Calculated properties

compound	symmetry	case	theory	remark	result	experiment
CoNiP	P4/nmm, No. 129	biaxially strained by +3% in the (100) plane	MACE-MPA-0 (machine-learned potential)	-	elastic strain energy 14.25 meV/atom; average in-plane stress (tensile positive) 6.510 GPa	-
Pt₇Pb	Fm-3m, No. 225	-	SevenNet-0 (machine-learned potential)	-	volume 16.6 Å³ per atom	-
Mn₄Fe₂GaSn	Pmmm, No. 47	-	PBEsol	-	wavenumber of the lowest-lying optical phonon at the Brillouin zone centre (negative if imaginary) 128.8 cm-1	-
Cu₂Cr₃NbS₈	R-3m, No. 166	-	SevenNet-0 (machine-learned potential)	-	volume 17.7 Å³ per atom	-
V₂Cu₃Ni₃	Pmmm, No. 47	+3.6% uniaxial strain parallel to [010]	PET-OMat-S (machine-learned potential)	doubtful: it relaxed to a cell whose proportions differ from the given one's by over 8%	volume 12.1 Å³ per atom	-
SrAl2P2	P63/mmc	-	LDA	-	wavenumber of the lowest-lying optical phonon at the Brillouin zone centre (negative if imaginary) 50.82 cm-1	-
SrLuFe₂O₅	P4/mmm, No. 123	-	HISS	-	maximum local spin moment 3.971 Bohr magnetons	-
Hf₄ZnIn₃	I4/mmm, No. 139	-	PBEsol	-	volume 19.9 Å³ per atom	-
alpha-TeVO₄	-	(100)-plane biaxial strain: +1.5%, cell clamped out of plane	r²SCAN	-	net magnetization 0.17 μ_B/atom	-
WCo₂	C2/m, No. 12	-	SCAN+rVV10	-	calculated E_g 0.00 eV	-
Fe2GaC	P-6m2	-2% biaxial strain in the (10-10) plane	HSE06	-	density of electronic states g(E) within roughly 0.4 eV on either side of the Fermi level 0.240 states/eV per atom; maximum local spin moment 1.928 Bohr magnetons	-
CoPtFe6	P-6m2	-	r²SCAN	not the ground state	density of electronic states g(E) within roughly 0.2 eV on either side of the Fermi level 0.610 states/eV per atom; spin polarisation of the electronic states near the Fermi level -56.04 %; maximum local spin moment 3.013 Bohr magnetons	-
Pb2CrWO6	Fm-3m	+1.6% uniaxial strain along [110]	HSE06	-	net magnetization 0.20 μ_B/atom	-
SnPtS4	C2/m	-	rev-vdW-DF2	-	G_H 27.68 GPa; VRH-averaged elastic modulus E 68.71 GPa; ν (Hill average) 0.241; directional harmonic mean hole mass ⟨1/m_h*⟩⁻¹ 0.547 m0	-
LiHfIrSi	F-43m, No. 216	-	HSE06	-	formation enthalpy -0.97 eV atom⁻¹	-
Ga₂Al₃NAs₄	R3m, No. 160	-	HSE06	-	calculated E_g 0.27 eV	-
PtPdGeSi	P4mm	-	MACE-MPA-0 (machine-learned potential)	-	incompressibility 146 GPa	-
ScPdNS	P4/mmm	on the lattice of ScNiNS	PBEsol	-	density of electronic states g(E) within roughly 0.2 eV on either side of the Fermi level 0.239 states/eV per atom; average Fermi velocity 8.783 10⁵ m/s	-
Ba₂CaNbS₆	C2/m, No. 12	-	r²SCAN	-	density of electronic states g(E) within roughly 0.2 eV on either side of the Fermi level 0.784 states/eV per atom	-
CaBi₂ZrO₆	R3, No. 146	-	MACE-MPA-0+D3(BJ) (machine-learned potential)	without LO-TO splitting	highest Γ-point phonon frequency 621 cm-1	-
TiGeO₄	Cmmm, No. 65	in the SnGeO₄ lattice	PBEsol0	-	calculated smallest valence-to-conduction band gap at the same k-point 3.065 eV	-
Bi2O3	R3m	-	rVV10	doubtful: two programs disagree under rVV10	calculated E_g 1.99 eV	Bi2O3 (β): band gap = 2.75 eV (powder, particles about 150 nm)
Lu8Fe2InGa5	I4/mmm	-	PBEsol	-	wavenumber of the lowest-lying optical phonon at the Brillouin zone centre (negative if imaginary) 47.93 cm-1	-
FePt₆Ni	P4/mmm, No. 123	biaxially strained by -1% in the (001) plane	PBEsol+SOC	-	density of electronic states g(E) within roughly 0.2 eV on either side of the Fermi level 1.165 states/eV per atom; maximum local spin moment 3.081 Bohr magnetons; maximum absolute site-resolved orbital moment m_orb 0.089 Bohr magnetons	-